DFT results

r2SCAN gives Ir2CrGa (I4/mmm) a volume scaling exponent of the magnetic moment of 1.16 and a B of 253 GPa.

r2SCAN predicts that Hf2Co2Sn (Cmmm) has a volume scaling exponent of the magnetic moment of 2.86 and a B of 117 GPa.

r2SCAN predicts that Ta6FeAl (Pm-3) has a volume scaling exponent of the magnetic moment of 2.54 and a B of 187 GPa.

r2SCAN gives Ti6Rh5Pd (Immm) a volume scaling exponent of the magnetic moment of 1.94 and a B of 197 GPa.

r2SCAN predicts that VCr2Pd9 (P4/mmm) has a volume scaling exponent of the magnetic moment of 0.88 and a B of 170 GPa.

r2SCAN predicts that Sc3AsTe (P21/m) has a volume scaling exponent of the magnetic moment of 1.24 and a B of 74.4 GPa.

r2SCAN predicts that FePt4 (C2) has a volume scaling exponent of the magnetic moment of 0.27 and a B of 244 GPa.

r2SCAN gives CrNi12Zn3 (P4/mmm) a volume scaling exponent of the magnetic moment of 1.54 and a B of 193 GPa.